GGA-PBEsol run on polar orthorhombic (Pca21) ZrO2 with Gd on 6.25% of the cation sites and Ta on 6.25% of the cation sites, fully relaxed, single Zr28Gd2Ta2O64 SQS (remark: not checked against measurements) finished: lattice constant a = 5.265 Å, lattice constant b = 5.065 Å, lattice constant c = 5.084 Å
PBEsol + Landauer transport run on interstitial H at the Σ7 (321)[-111] symmetric tilt grain boundary in CsCl-type RuAl, number of solute atoms per unit GB area = 3.0 nm⁻² (remark: the same calculation in r2SCAN missed its lab check on pure metals' clean boundaries; may not be converged) finished: specific resistance added to the clean boundary's = 0.28 fΩ m², specific resistance = 1.35 fΩ m², mean electron reflection probability = 64.9 %, Landauer conductance per area = 0.4806 ×10¹⁵ S/m²
PBE0-D3(BJ)//ωB97X-D3(BJ) run on electron-impact fragmentation of Co(PF3)3 gas into the positive ion Co(PF3)2⁺ and the negative ion PF3⁻ (remark: not checked against measurements) finished: thermochemical threshold energy at 0 K = 8.31 eV
RPBE//r²SCAN+rVV10 run on Cl-covered Ge(111), reaction SiH3(g) + Cl* → SiH3Cl(g) (abstraction by a radical) at a surface Ge atom, 1.25 nm² cell (remark: not checked against measurements) finished: adsorption energy before reaction (negative if bound) = 0.07 eV, reaction energy (from the separated reactants to the separated products) = -1.35 eV
r²SCAN-D4//ωB97X-D3(BJ) run on reaction SiF2(NCO)(g) + e⁻ → SiF2(g) + NCO⁺(g) + 2e⁻ (remark: not checked against measurements) finished: thermochemical threshold energy at 0 K = 14.97 eV
r²SCAN run on β-Si3N4 (space group P6_3/m), nearest-neighbor O_{i}–P_{Si} pair, most stable geometry for each charge state (remark: the pair may not be bound; not checked against measurements) finished: relaxation volume (charge +1, Fermi level at the valence band top) = 3.5 Å³, relaxation volume (charge +1, Fermi level at the conduction band bottom) = 5.8 Å³, slope of the formation energy with tensile biaxial strain in the (001) plane (charge +1, Fermi level at the valence band top) = -137 meV/%, slope of the formation energy with tensile strain under uniaxial stress along [100] (charge +1, Fermi level at the valence band top, minimum over orientations) = -165 meV/%, slope of the formation energy with tensile strain under uniaxial stress along [100] (charge +1, Fermi level at the valence band top, maximum over orientations) = 36 meV/%
PBEsol + Boltzmann transport with a constant mean free path run on B33 HfPt (space group Cmcm), r2SCAN structure, axes a < c < b (remark: not checked against measurements; the lattice has imaginary phonons at 295 K in one or more functionals) finished: transverse orbital magnetoresistance Δρ/ρ (averaged over three axes, with field times mean free path at 100 T nm) = 1.4 %, transverse orbital magnetoresistance Δρ/ρ (averaged over three axes, with field times mean free path at 1000 T nm) = 38 %, longitudinal orbital magnetoresistance Δρ/ρ (averaged over three axes, with field times mean free path at 100 T nm) = 0.68 %, longitudinal orbital magnetoresistance Δρ/ρ (averaged over three axes, with field times mean free path at 1000 T nm) = 15 %
ωB97M-V//ωB97X-D3(BJ) run on gaseous CH3CH2OCH2 (remark: not checked against measurements; the ion is at best metastable) finished: adiabatic electron affinity = -0.10 eV
r²SCAN on HSE06 geometries run on alpha-Al2O3 (space group R-3c), nearest-neighbor V_{Al}–C_{Al} pair, charge +3, spin 5/2, about C1 symmetry, nucleus: Al with 6 O at 1.83 to 2.00 Å, 1.98 Å from the atom with the most spin (remark: the isotropic part lacks core polarization) finished: isotropic ²⁷Al hyperfine coupling a = -7.58 MHz, axial ²⁷Al hyperfine coupling b (A∥ = a + 2b) = 0.08 MHz
transition-state theory on r²SCAN+rVV10 run on clean (111) facet of Cu, (cyclopentadienyl)tris(dimethylamido)hafnium adsorbed on a full inhibitor layer of butyl(dimethylamino)dimethylsilane (bound by SiMe2(nBu)(NMe2) → SiC8H20N* + ½ H2; 1.3 per nm²), less one molecule per cell,, in-plane cell area 1.48 nm², pressure of the gas 10 Pa (remark: not checked against measurements; with estimated vibrations) finished: log10 of the equilibrium fractional coverage by the intact molecule, ignoring reactions (250 °C) = -3.8
r²SCAN+rVV10 run on single Ir adatom at a B-type step on Ir(111) with 50% Sb in the edge row, at every other site (remark: this method missed its lab check on metal adatoms; the added element's arrangement is assumed; one such structure, met by chance) finished: adsorption energy from the free atom, once it has entered or rearranged the surface = -7.931 eV
r²SCAN on rescaled PBEsol geometries run on hexagonal Co (space group P6_3/mmc), decohesion at a (0001) layer of tin atoms substituting for cobalt, Sn coverage 4.78 atoms nm⁻² or 1 per 4 primitive 1×1 cells, no net cell charge, cleavage through a 1.98 Å interlayer gap (remark: not checked against measurements) finished: change in the rigid work of separation per Sn atom (from the pure crystal's) = -1.53 eV, peak traction (in rigid separation, estimated at PBEsol's peak opening) = 25.3 GPa, relative change in the peak traction (from the pure crystal's, estimated at PBEsol's peak opening) = -27.1 %
HSE06-D3(BJ)//r²SCAN+rVV10 run on F-Si(100) surface (2×1, 1 F on each dimer atom), etch step F2(g) → F (on a further Si and a further Si) + F (on a further Si), with the surface's Si-Si parted (the first reaction of F2 near the C-Si back bond of (*Si)CF3; once the site has reacted with 2 F2; C in place of the reacting Si atom), supercell cross-section 1.18 nm² (remark: its k-points omit Γ, so the gap may be too wide) finished: calculated gap of the thin slab with its surface states (before the step) = 2.06 eV, highest occupied level of the slab (before the step, relative to vacuum) = -7.23 eV, lowest unoccupied level of the slab (before the step, relative to vacuum) = -5.17 eV, calculated gap of the thin slab with its surface states (with the products adsorbed) = 1.31 eV
CCSD(T)//ωB97X-D3(BJ) run on the gas-phase dissociative electron attachment e⁻ + ScCl2(OMe) → ScCl(OMe)⁻ + Cl (remark: not checked against measurements; spin-contaminated) finished: thermochemical threshold energy at 0 K = 4.20 eV
RPBE on rescaled r²SCAN geometries run on single N atom inserted into amorphous Ti42Si8N50, ensemble average over cells, no zero-point contribution (remark: not checked against measurements; exchange with the host's own atoms wasn't searched, and may be easier; for H in metallic glasses such barriers are mostly above the measured ones; a learned potential made the glass) finished: activation energy of permeation (per atom, from N2 gas) = 1.41 eV
HSE06 (relaxed in HSE06) run on single O2 molecule in an interstitial position in amorphous 1:1 In-Ga oxide, void-adjacent site where it sits as triplet O2 in charge state 0, neither O bonded to a metal, EF at the CBM, relative to O2 gas (remark: a learned potential made the glass; not checked against measurements, and a related check on crystals missed; without dispersion; one site in one model) finished: formation energy (charge 0) = 1.26 eV, formation energy (charge -1) = 0.68 eV